DFT results

Calculations on the tetragonal RuZn3(0 0 1) surface (I4/mmm) (sites: 1) with RPA, on RPBE's structures yield an E_ads^RPA(H2O) of -0.35 eV, an E_ads^RPA(NH3) of -0.52 eV and a ΔΔE_ads(H2O − NH3) at the RPA level of 0.17 eV.